Calculated properties

gas-phase dissociative ionization e⁻ + RuCp(allyl)(CO) → RuCp(CO)⁺ + allyl + 2 e⁻
functional: PBE0-D3(BJ)//ωB97X-D3(BJ)
remark: not checked against measurements
thermochemical threshold energy at 0 K: 10.03 eV